We ran BEEF-vdW on the (010) surface of AuAgSn2 (space group P21/m) (6.5 Å film) (remark: doubtful: the k-mesh, or the interpolation on it, may be too coarse) and found that its work function φ is 4.44 eV. We ran HSE06 hybrid DFT on Mg2Ru2P (space group C2/m, no. 12) and found that its density of states N(E) averaged over approximately EF ± 0.4 eV is 0.235 states/eV per atom. When Mo substituting for Mn in ZrMnGe2 (space group P4/nmm) (1 in 8) is calculated with r2SCAN meta-GGA (remark: doubtful: the reference from which the result counts may be unsound), the substitution energy is 0.08 eV. We ran HSE06 hybrid DFT on arsenic-site bismuth in BaZrAs2O8 (space group P-3, no. 147) (site fraction 1/6) (remark: doubtful: it includes the strain energy of another functional's geometry) and found that its substitution energy is 3.88 eV. When a neutral vacant selenium site in shandite-type Co3Sn2Se2 (28-atom cell, μi = μi(pure element)) is calculated with HSE06 hybrid DFT (remark: doubtful: it includes the strain energy of another functional's geometry), the energy of formation is 2.04 eV. When selenium-site bromine (site 1 of 7) in a sheet of In2Ga6Se7S (site fraction 1/14) is calculated with PBEsol+D3(BJ), the calculated widest gap in the density of states around EF is 1.650 eV and the calculated HOMO-LUMO gap is 0.000 eV. We ran SevenNet-0+D3(BJ) (machine-learned potential) on Bi4Sb2Se4Te5 (space group Cm, no. 8) and found that its bulk modulus K is 38 GPa. When silicon-site boron in Fe-langasite Sr3Fe3Si2NbO14 (site fraction 1/6) is calculated with BEEF-vdW (remark: not the ground state), the total spin moment per cell is 44 Bohr magnetons and the maximum spin magnetic moment on a single atom is 3.904 Bohr magnetons. We ran LDA (VWN) on SrRh2Bi2 (space group P21/m, no. 11) and found that its density of states N(E) averaged over approximately EF ± 0.2 eV is 0.644 states/eV per atom. We ran r2SCAN meta-GGA on a neutral vacant rhodium site in CaRhCu4 (space group F-43m, no. 216) (24-atom host supercell) and found that its density of states N(E) averaged over approximately EF ± 0.4 eV is 0.387 states/eV per atom. When a neutral vacant selenium site in CrAsSe (space group Pca21, no. 29) (24-atom host supercell) is calculated with MS0, the total spin moment per cell is 24 Bohr magnetons and the maximum spin magnetic moment on a single atom is 3.149 Bohr magnetons. We ran DFT-LDA on Zn8InGa3Mg4 (space group P-1, no. 2) (remark: doubtful: it includes the strain energy of another functional's geometry) and found that its ΔE_mix vs. C2/m Zn2GaMg and C2/m Zn2InMg is 5.737 meV per atom.